Simulation summary

r²SCAN run on Tb2MgPd2 (space group P4/mbm), species: H2 O2 finished: energy given off on taking up H2 = 1.74 eV per molecule, mass that the first step takes up as H2 = 0.36 %, energy given off on taking up O2 = 12.01 eV per molecule, mass that the first step takes up as O2 = 4.3 %